Calculations on the complex formed by a missing nitrogen atom and carbon on the boron site in zincblende boron nitride with HSE06 (remark: C_B–v_N can rearrange into a lower defect; v_N can rearrange into a lower defect) yield an E_bind for EF at the VBM (isolated defects minus complex) of -1.21 eV, an E_bind for EF at midgap (isolated defects minus complex) of 0.26 eV and an E_bind for neutral pair from neutral constituents (isolated defects minus complex) of 3.53 eV. With r2SCAN+rVV10, we obtain for the (100) surface of Bi (space group C2/m) (ending in Bi over Bi) a Δz of surface Bi (positive away from the slab center) of -0.19 Å. Calculations on the (1 1 0) surface of Ti3Te (space group I-4) (Ti-terminated, with Ti and Ti beneath) with r²SCAN yield an isotropic surface stress f (tensile positive) of 0.0 N/m. With r2SCAN with HSE06 band edges, we obtain for In on Zn's site in ZnIn2SnP4 (space group I-42m) (in the growth that favours it most) a formation energy in the +1 charge state with the Fermi level at the valence band maximum of -0.77 eV and a formation energy in the 0 charge state with the Fermi level at the valence band maximum of 0.68 eV.